InGaSSe, sheet, +4.8% uniaxial strain in its plane, at right angles to a shortest lattice vector by PBE (remark: doubtful) => ionization energy 6.10 eV
LuScTi2O7 [C2/m] by SevenNet-l3i5 (machine-learned potential) => polycrystalline shear wave velocity 3.085 km s⁻¹, ΘD (elastic) 429.4 K
In2AlAs3 [P3m1] by LDA => volume per atom 25.5 Å3/atom
Fe3CoNi2 [P3m1] by PET-OMat-S (machine-learned potential) => ΔHf 0.04 eV per atom